Formula & Case & Theory & Remark & CTL (+2/+1) referenced to the VBM of single-layer WSe$_2$ [eV] & CTL (+1/0) referenced to the VBM of single-layer WSe$_2$ [eV] & CTL (0/-1) referenced to the VBM of single-layer WSe$_2$ [eV] & CTL (0/-2) referenced to the VBM of single-layer WSe$_2$ [eV] & CTL (-1/-2) referenced to the VBM of single-layer WSe$_2$ [eV] \\
\hline
Se vacancy with added 2 H near the interface of amorphous Al2O3 on monolayer WSe2 & located in the single layer of WSe$_2$, 1.6 Å off interface #1 & HSE06+D3(BJ) & one site in one model; includes a wider rearrangement of the stack; this method missed its lab check & 0.37 & 1.06 & 1.21 & 1.35 & 1.49 \\